Calculated properties

| crystal | symmetry | theory | G-modulus [GPa] | Young's modulus [GPa] |
|---|---|---|---|---|
| B1 Ca1 O4 Y1 | Pnma | r2SCAN | 50 | 129 |
| As2 Ca1 Mg2 | P$\bar{3}$m1 | r2SCAN | 41 | 98 |
| Bi1 In1 Lu2 S6 | C2/m | r2SCAN+rVV10 | 17 | 44 |
| Ba3 Ca4 Cl2 H12 | P$\bar{6}$ | r2SCAN | 27 | 65 |
| Ba3Mg2Ir4 | Amm2 | PBEsol | 23 | 62 |
| Al1 B1 N2 | Pna2$_1$ | r2SCAN | 192 | 468 |
| Li5Ga2C12 | P-3m1 | r2SCAN+rVV10 | 70 | 173 |
| Al2 Cs1 Ni1 Si1 | P4/nmm | r2SCAN+rVV10 | 25 | 58 |
| Mg1 Ni2 P2 | I4/mmm | r2SCAN | 45 | 123 |
| Zr24IrO47 | P1 | r2SCAN | 80 | 211 |
| two-layer pseudowollastonite (CaSiO$_3$) | - | r2SCAN | 51 | 129 |
| Cs1 N9 Y3 Zr5 | P3m1 | r2SCAN | 106 | 264 |
| Be1 Co1 Ni1 Si1 | P4mm | r2SCAN | 105 | 271 |
| Ni1 Ti3 | Pm$\bar{3}$n | r2SCAN | 39 | 108 |
| Al4 C5 Zr2 | R$\bar{3}$m | r2SCAN | 138 | 335 |
| In2 Mg1 S3 Se1 | C2/m | r2SCAN+rVV10 | 27 | 72 |